Computed values

Q: What does r2SCAN+rVV10 give for tetragonal FeTa5 in P4/mmm (ε_biax = +2.4% in the (100) plane)?
A: The volume is 17 Å³ per atom.

Q: What does RPA@r2SCAN give for P2Se3 in P-3m1?
A: The formation energy is 0.1 eV per atom.